Computed values

Task: estimate the HSE06-D3(BJ)//r2SCAN+rVV10 with a ωB97M-V cluster correction result for the reaction O-SiH2(NEt2)* + NH3 → O-SiH(NH2)(NEt2)* + H2 (co-reactant's ligand exchange; following O-H* + SiH2(NEt2)2 → O-SiH2(NEt2)* + HNEt2; the grafted Si is bonded to one O of the surface) on α-cristobalite SiO2(101) at a hydroxyl coverage of 4.9 nm⁻² (one OH per silanol Si) (1.63 nm² cell) (remark: not checked against measurements).
Answer: E(pre-reaction complex) − E(surface) − E(gas-phase reactant) -0.69 eV, E_rxn (non-interacting reactants to non-interacting products) -0.69 eV, energy of the adsorbed products relative to the separated reactants, prior to desorption -0.77 eV and desorption energy of the gas-phase product 0.08 eV

Task: estimate the RPBE//r2SCAN+rVV10 result for the etch step *Ga + *OH + HF(g) → *Ga-F + H2O(g) (HF turning OH into H2O; once the site has reacted with 1 HF) on unpassivated β-Ga2O3 (010) surface (1.37 nm² cell) (remark: not checked against measurements; the surface is metastable, as it has a lower form).
Answer: E(TS) − E(adsorbed reactants) 0.08 eV, E(TS) − E(separated reactants) 0.10 eV and reverse barrier from the adsorbed products 0.75 eV

Task: estimate the HSE06 on r2SCAN geometries result for an O atom (bonded to 3 Ga; 3.81 Å from the defect) at interstitial H (charge -1; as a hydroxyl; nearest metals Ga at 2.4 Å, Ga at 2.5 Å, Ga at 2.6 Å, Ga at 3.1 Å and Ga at 3.2 Å) in amorphous gallium zinc oxide with an atomic Ga:Zn ratio of 5:1 (remark: such values missed their lab check; a learned potential made the glass; metals trap two of the electrons; includes a lasting rearrangement of the glass).
Answer: ¹⁷O quadrupolar coupling constant C_Q 6.33 MHz

Q: What does DFT (r2SCAN) give for a defect pair of Ga at the Si position and antisite C on the Si sublattice in 4H-carborundum in #186 (4H polytype, charge 0, Cs symmetry, local vibrational mode: the 2nd highest of 3, in a phonon gap) (remark: its lab check passed, but had no case like this)?
A: The ¹²C→¹³C isotope shift of the harmonic frequency for the defect's C atom is -3.5 1/cm.

Task: estimate the DFT (r2SCAN) result for P migration by the interstitial mechanism in cubic BAs in F-43m (path: the lowest for long-range travel, charge +1) (remark: a rival form or path lies close; not checked against measurements).
Answer: lowest eigenvalue of the saddle-point elastic dipole tensor relative to the orientation-averaged ground state (positive for lattice expansion) -15.1 eV, middle eigenvalue of ΔP = P_saddle − ⟨P_ground state⟩, with ⟨ ⟩ the average over orientations (positive for lattice expansion) -7.8 eV and largest principal value of the saddle-point elastic dipole tensor relative to the orientationally averaged ground-state dipole tensor (positive for lattice expansion) 9.3 eV

Q: What does TASK give for near-interfacial O_i defect in an a-HfO2/a-InGaZnO4 stack (5.5 Å into the amorphous HfO2 from interface 2, bonded to 2 Hf + 1 O at charge +2, bonded to 3 Hf at charge -2) (remark: one site in one model; one charge is only metastable; the glass itself may hold the carrier; the defect moves or rebonds away from this site; its depth differs with its charge; the same calculation in HSE06 missed its lab check)?
A: The (+1/0) charge transition level above the VBM of amorphous InGaZnO4 is 0.19 eV.

Q: What does one-shot HSE06 on r2SCAN+rVV10 orbitals and geometries give for a free-standing (011) film of 8 cation layers cut from polar orthorhombic (Pca21) HfO2 (polar axis c, with 1 × (OH⁻ added on the positive face and H⁺ added on the negative face) per 37 Å² cell) (remark: not checked against measurements; the bare film is only metastable)?
A: The reaction energy relative to the bare film per pair of charges added to the surfaces, with uptake of H2O (negative if favorable) is -2.773 eV.

Task: estimate the RPBE on rescaled rev-vdW-DF2 geometries result for a subsurface F interstitial in CoSi2(110) (Co/Si termination) (the most weakly bound atom of an adsorbed layer of 4.9 F atoms/nm² (4 per cell), with the others left on the surface, most stable site up to 2.15 Å deep) (remark: the same calculation in rev-vdW-DF2 missed its lab check on pure metals; metastable, as a structure with a displaced host atom lies over 1 eV lower).
Answer: E − E(F on surface) 3.77 eV

Q: What does DD-PBE0 on HSE06 geometries give for a defect pair of Se at the As position and N at the As position in zinc-blende gallium monoarsenide in #216 (charge 0, spin 1/2, about Cs symmetry, nucleus: Ga with 1 N at 2.06 Å and 3 As at 2.50 to 2.52 Å, 3.36 Å from the atom with the most spin, mean of 2 alike) (remark: this charge is never the stable one; the cell is far too small for this state; the isotropic part lacks core polarization)?
A: The isotropic hyperfine parameter a(⁶⁹Ga) is 430 MHz and the ⁶⁹Ga anisotropic hyperfine parameter b (A∥ = a + 2b) is 3.22 MHz.

Task: estimate the r2SCAN+rVV10 result for a single Co adatom on Sb-substituted Mo(110) (Sb in 1/4 of the top layer) (remark: functionals disagree on its spin; the added element's arrangement is assumed).
Answer: nearest Mo neighbor distance in the transition-state geometry of the most favorable hop 2.35 angstrom, elevation above the unadsorbed surface's outermost atom at the activated state of the easiest hop 1.63 angstrom, q_Bader at the saddle point of the easiest hop 0.00 e and Hirshfeld spin moment (absolute value) of the diffusing adatom at the top of the lowest hopping barrier 2.07 Bohr magnetons

Q: What does r2SCAN on HSE06 geometries give for Ga on Sn's site next to Nb on Sn's site in rutile SnO2 in P42/mnm (charge +1, spin 1/2, about Cs symmetry, nucleus: Nb with 6 O at 1.86 to 2.09 Å, part of the defect, 4.81 Å from the atom with the most spin)?
A: The spin density integrated over the atom's Voronoi cell is -0.001 electrons.

Q: What does r2SCAN+rVV10 give for a freestanding (101)-oriented Hf0.5Zr0.5O2 thin film 8 cation layers thick, cut from the ferroelectric orthorhombic Pca2_1 phase (polar axis c, Hf and Zr in alternate planes, with 3 HCl taken up on each face per 37 Å² cell) (remark: not checked against measurements; it may have no barrier to the lower form; only metastable)?
A: The average M–(μ_2-OH) bond length at the P− surface is 2.11 angstrom, the average Bader charge q_B of OH bridging 2 cations on the negatively polarised face is -0.66 e, the average M–H2O bond length for H2O attached to 1 metal center at the P− surface is 2.28 angstrom and the average net Bader charge of 1-fold cation-coordinated H2O at the negative polar surface is 0.01 e.

Task: estimate the RPBE result for a single Bi atom adsorbed at the B step edge (triangular microfacet) of Cu(111) (remark: the same calculation in r2SCAN+rVV10 missed its lab check on barriers).
Answer: upper-terrace surface diffusion activation energy, hop mechanism 0.027 eV, migration barrier along the step bottom, by hopping 0.285 eV, descent saddle-point energy for the hop mechanism, relative to the upper-edge adsorption site 0.562 eV, E_ES (hopping), descent saddle relative to terrace saddle 0.490 eV, E_a for step descent by exchange (initial state at the upper step edge) 0.047 eV and ΔE_ES for the exchange mechanism, E_TS(descent) − E_TS(terrace) -0.024 eV

Q: What does harmonic transition-state theory on r2SCAN+rVV10//rev-vdW-DF2 give for Al(C2H5)3* → Al(C2H5)2* + C2H5* on Al/Ru-terminated RuAl(110) (remark: the same calculation in rev-vdW-DF2 missed its lab check on barriers; the slab's lower magnetic state isn't used)?
A: The log10(k_1/s⁻¹), forward step, T = 200 °C is 9.7, the log10(k_1/s⁻¹), forward step, T = 300 °C is 10.4, the log10(k_1/s⁻¹), forward step, T = 400 °C is 10.8, the log10 of the reverse rate coefficient in s⁻¹ per surface site at 300 °C, for unit coverages of the reacting species is 6.5 and the log10 of the fraction of gas-phase collisions with the surface that lead to reaction at 300 °C is 0.0.

Q: What does hybrid DFT (HSE06) give for a defect pair of Sc at the Ga position and Li at the Ga position in wurtzite gallium mononitride (charge -1, spin 1/2, about C1 symmetry)?
A: The integrated spin density summed over all Ga sites is -0.02 electrons, the integrated spin density summed over all Li sites is 0.02 electrons, the integrated spin density summed over all N sites is 0.99 electrons and the integrated spin density summed over all Sc sites is 0.00 electrons.

Task: estimate the B3LYP-D4/C-PCM result for the third transition state in the aqueous cleavage of the Ge-O bond of Ge(OH)3-OSiH3 (a cluster model of SiGe's oxide) by acid hydrolysis with H3O⁺ (4 further explicit waters, etchant at 1 mol/L, associative path; at this point: H transfer).
Answer: Ge–O distance to the leaving group 2.053 angstrom and imaginary frequency magnitude 546 1/cm